Computed values

Within PBE0, cadmium diarsenide (I4₁22) (+1% biaxial strain in the (001) plane) is found to have a calculated VBM–CBM gap of 1.8 eV. In the lab, unstrained CdAs2 (I4122) shows a band gap of 1.0 eV (approximate value, crystalline).
Within DFT-HSE06, SnSi₂O₆ (C2) (-3% uniaxial strain along [100]) is found to have a calculated VBM–CBM gap of 5.3 eV.
Within r²SCAN0, Li2PdO2 (Immm) is found to have a calculated VBM–CBM gap of 4.2 eV.
Within DFT-PBE, HfSnTe₂Se₂ (C2) (+1.5% uniaxial strain along [100], other dimensions held) is found to have a calculated VBM–CBM gap of 0.4 eV.
SnGe3O8 (C2/m) was studied in HSE06@PBE, where its calculated VBM–CBM gap equals 2.6 eV.
FeNbS₄ (Cmmm) was studied in DFT-PBE, where its calculated VBM–CBM gap equals 0.0 eV.
A free-standing 2D crystal of boron antimonide was studied in LAK, where its calculated VBM–CBM gap equals 0.3 eV.
Within DFT-r2SCAN, carborundum (P6₃/mmc) (-2% uniaxial strain along [11-20]) is found to have a calculated VBM–CBM gap of 0.0 eV. In experiments on unstrained SiC (phase not stated), the band gap is 3.0 eV (298 K).